Computed values

YRu (Pm-3m), uniaxially strained by -2.25% along [111], zero transverse strain by PBEsol → electronic density of states near the Fermi level (within about 0.2 eV) 0.827 states/eV per atom, average Fermi velocity 5.693 10⁵ m/s, strain energy 5.501 meV per atom, stress along the uniaxial loading direction (positive for tension) -4.216 GPa
PbTaNbV2O11 (R3m), under biaxial strain of +2% in the (0001) plane, other dimensions fixed by HSE06 → computed band gap 3.8 eV
MoAg4 (I4/mmm) by PET-MAD-S 1.6 (machine-learned potential) → C11 231.9 GPa, C12 65.28 GPa, C13 88.16 GPa, C33 119.4 GPa, C44 33.84 GPa
FeGaAl (I4mm), 8 GPa by PBEsol+DMFT → largest persistent d-electron local moment in the paramagnet 0.133 μB, largest instantaneous d-shell moment m_inst 1.616 μB, quasiparticle mass enhancement factor m*/m_b 1.390
ordered HfVSi0.5Ge0.5 (Fmm2) by MS1 → electronic density of states near the Fermi level (within about 0.4 eV) 0.537 states/eV per atom
C2H2N2S2 (Pbca), 4.5 GPa by evGW0@r²SCAN (remark: doubtful: the cells may differ in a second way, such as a distortion that only some of them made, so their differences needn't come from the stated change) → computed band gap 4.7 eV
Y2AgZn4Ga3 (P-4m2) by r2SCAN → density 6.883 g/cm³, average nearest-neighbor distance 2.597 angstrom, lattice parameter a 4.130 angstrom, unit-cell edge length c 10.70 angstrom, average distance from the Ag site to its 4 nearest neighbors 2.559 angstrom
Mg3PbH2 (Cmcm) by PBEsol (remark: without LO-TO splitting) → highest phonon wavenumber at q = 0 (without LO–TO splitting) 1241 1/cm
TaMnCoAl (F-43m) by HSE06 → lattice parameter a 5.882 angstrom, density 10.50 g/cm³, average nearest-neighbor distance 2.547 angstrom, minimum first-shell coordination distance d_min of Al 2.547 angstrom, longest Al bond length in the first coordination shell 2.547 angstrom
Ta2Se3 (P2_1/m), +0.75% (100) biaxial strain by HSE06 → V/N 20 Å³/atom
CuIn4Sb4S (R3m) by PBEsol → V/N 31 Å³/atom
WOCl2 (C2/m) by r²SCAN+rVV10 → electronic density of states near the Fermi level (within about 0.2 eV) 0.243 states/eV per atom